Computed values

When CsMgInCl6 [P312] is calculated with r²SCAN+rVV10, the electrons per atom (filled shells, Cs 5p) is 6.0, the band centre from the valence band top (filled shells, Cs 5p) is -5.65 eV, the electrons per atom (filled shells, In 5s) is 0.8, the band centre from the valence band top (filled shells, In 5s) is -5.70 eV, the electrons per atom (filled shells, In 5p) is 1.4 and the electrons per atom (filled shells, Cl 3p) is 5.6. When B2C2Tm [P4/mbm] is calculated with r2SCAN, the electrons per atom (filled shells, Tm 5d) is 1.8, the electrons per atom (filled shells, B 2p) is 2.3, the electrons per atom (filled shells, C 2p) is 3.4 and the band centre from the Fermi level (filled shells, C 2p) is -5.77 eV.